With rMS-RPBEl, we obtain for LaCoIr [Imma] (remark: doubtful: it includes the strain energy of another functional's geometry) a ΔE<sub>f</sub> of -0.35 eV/atom. Calculations on monoclinic K<sub>4</sub>InBr<sub>2</sub>Cl<sub>3</sub> [#12] with DFT-HSE06 yield a ΔE<sub>f</sub> of -1.76 eV/atom. Calculations on triclinic Sc<sub>4</sub>Ga<sub>2</sub>AlBN<sub>8</sub> [#1] with PET-MAD-S 1.6 (machine-learned potential) yield a ΔE<sub>f</sub> of -1.29 eV/atom. With DFT-PBEsol, we obtain for cubic V<sub>6</sub>IrAu [#200] a ΔE<sub>f</sub> of -0.30 eV/atom.